Calculated properties

r²SCAN predicts that orthorhombic radium barium lead telluride (RaBa₂PbTe₄) (Cmmm, No. 65) has a crystallographic density D_x of 5.93 g/cm^3, a formation energy ΔE_cp relative to the most competing phases of 26 meV atom⁻¹ and a cohesive energy per atom of 3.84 eV/atom. r²SCAN+rVV10 gives orthorhombic barium hafnium telluride (BaHfTe₃) (Pnma, No. 62) a crystallographic density D_x of 6.83 g/cm^3, a formation energy ΔE_cp relative to the most competing phases of 47 meV atom⁻¹ and a cohesive energy per atom of 4.67 eV/atom. r²SCAN predicts that Hf3TiO8 (I-42m) has a crystallographic density D_x of 9.04 g/cm^3, a formation energy ΔE_cp relative to the most competing phases of 35 meV atom⁻¹ and a cohesive energy per atom of 7.52 eV/atom. r²SCAN+U predicts that Rb4PbTiO6 (Amm2) has a crystallographic density D_x of 5.05 g/cm^3 and a formation energy ΔE_cp relative to the most competing phases of 30 meV atom⁻¹. r²SCAN+rVV10 gives tetragonal magnesium titanium nitride (MgTiN₂) (I4̄2d, No. 122) a crystallographic density D_x of 3.35 g/cm^3, a formation energy ΔE_cp relative to the most competing phases of 149 meV atom⁻¹ and a cohesive energy per atom of 5.56 eV/atom. r²SCAN gives Sr3Ga2O6 (I4/mmm) a crystallographic density D_x of 5.53 g/cm^3, a formation energy ΔE_cp relative to the most competing phases of 16 meV atom⁻¹ and a cohesive energy per atom of 5.20 eV/atom. r²SCAN predicts that monoclinic LaYO₂(O₂) (Cm, No. 8) has a crystallographic density D_x of 5.71 g/cm^3, a formation energy ΔE_cp relative to the most competing phases of 28 meV atom⁻¹ and a cohesive energy per atom of 6.39 eV/atom. r²SCAN predicts that LuCu6Ta7O22 (R-3) has a crystallographic density D_x of 8.42 g/cm^3, a formation energy ΔE_cp relative to the most competing phases of 47 meV atom⁻¹ and a cohesive energy per atom of 6.52 eV/atom. r²SCAN gives monoclinic intermetallic FePd₆ (C2/m, No. 12) a crystallographic density D_x of 11.26 g/cm^3, a formation energy ΔE_cp relative to the most competing phases of 10 meV atom⁻¹, a cohesive energy per atom of 4.29 eV/atom and an electronic DOS g(E_F) of 0.74 per eV per atom. r²SCAN gives FeBe2 (P-62m) (no spin) a crystallographic density D_x of 4.69 g/cm^3, a cohesive energy per atom of 3.86 eV/atom and an electronic DOS g(E_F) of 0.482 per eV per atom. When FeBe2 (P63/mmc) is measured, the density is 4.632 g/cm³ (X-ray density). r²SCAN+rVV10 gives tetragonal Pd₃SeS₂ (P4₂/mmc, No. 131) a crystallographic density D_x of 6.55 g/cm^3, a formation energy ΔE_cp relative to the most competing phases of 45 meV atom⁻¹, a cohesive energy per atom of 4.09 eV/atom and an electronic DOS g(E_F) of 0.13 per eV per atom. r²SCAN gives tetragonal intermetallic CaTiPd₂Bi₂ (I4̄2d, No. 122) a crystallographic density D_x of 8.66 g/cm^3, a formation energy ΔE_cp relative to the most competing phases of -11 meV atom⁻¹ and a cohesive energy per atom of 3.91 eV/atom. r²SCAN predicts that Sc3O2S2 (R-3m) has a crystallographic density D_x of 3.70 g/cm^3, a formation energy ΔE_cp relative to the most competing phases of 49 meV atom⁻¹, a cohesive energy per atom of 6.31 eV/atom and an electronic DOS g(E_F) of 0.41 per eV per atom. r²SCAN+rVV10 gives rhombohedral CuSbTe₂ (R3̄m, No. 166) a crystallographic density D_x of 6.56 g/cm^3, a formation energy ΔE_cp relative to the most competing phases of 36 meV atom⁻¹ and a cohesive energy per atom of 3.05 eV/atom. r²SCAN gives Y5Bi3O12 (I213) a crystallographic density D_x of 6.67 g/cm^3, a formation energy ΔE_cp relative to the most competing phases of 57 meV atom⁻¹ and a cohesive energy per atom of 5.94 eV/atom. r²SCAN+rVV10 predicts that tetragonal beryllium arsenide (Be₃As₂) (I4̄2d, No. 122) has a crystallographic density D_x of 4.01 g/cm^3, a formation energy ΔE_cp relative to the most competing phases of 13 meV atom⁻¹ and a cohesive energy per atom of 3.73 eV/atom. r²SCAN gives MAX-phase Ti₂AlN a crystallographic density D_x of 4.35 g/cm^3, a formation energy ΔE_cp relative to the most competing phases of -41 meV atom⁻¹, a cohesive energy per atom of 5.72 eV/atom and an electronic DOS g(E_F) of 0.46 per eV per atom. Measurements on it find a density of 4.31 g/cm³ (ceramic). optB86b-vdW gives orthorhombic silver bismuth titanium oxide (AgBiTi₂O₆) (Pmc2₁, No. 26) a crystallographic density D_x of 7.20 g/cm^3 and a formation energy ΔE_cp relative to the most competing phases of 17 meV atom⁻¹. r²SCAN+U predicts that CsV2O5 (P21/c) has a crystallographic density D_x of 3.79 g/cm^3 and a formation energy ΔE_cp relative to the most competing phases of -4 meV atom⁻¹. As measured, it has a density of 3.87 g/cm³ (monoclinic). r²SCAN gives orthorhombic scandium hafnium niobium nitride (ScHf₂NbN₄) (Cmmm, No. 65) a crystallographic density D_x of 10.15 g/cm^3, a formation energy ΔE_cp relative to the most competing phases of 64 meV atom⁻¹, a cohesive energy per atom of 7.12 eV/atom and an electronic DOS g(E_F) of 0.30 per eV per atom. r²SCAN+rVV10 predicts that rhombohedral NaSc₂PS₂ (R3̄m, No. 166) has a crystallographic density D_x of 2.92 g/cm^3, a formation energy ΔE_cp relative to the most competing phases of 35 meV atom⁻¹ and a cohesive energy per atom of 5.10 eV/atom. r²SCAN gives rhombohedral intermetallic DyMg₄Cd₃ (R3̄m, No. 166) a crystallographic density D_x of 5.45 g/cm^3, a formation energy ΔE_cp relative to the most competing phases of 91 meV atom⁻¹ and an electronic DOS g(E_F) of 0.51 per eV per atom. r²SCAN predicts that hambergite (Be₂(BO₃)(OH)) has a crystallographic density D_x of 2.38 g/cm^3, a formation energy ΔE_cp relative to the most competing phases of -21 meV atom⁻¹ and a cohesive energy per atom of 5.97 eV/atom. In experiments on it, the density is 2.36 g/cm³ (hambergite, orthorhombic). r²SCAN+rVV10 gives trigonal GeSb₄Te₇ a crystallographic density D_x of 6.35 g/cm^3, a formation energy ΔE_cp relative to the most competing phases of 2 meV atom⁻¹ and a cohesive energy per atom of 2.85 eV/atom. Measurements on GeSb4Te7 (P-3m1) find a density of 6.503 g/cm³ (trigonal, calculated from lattice parameters).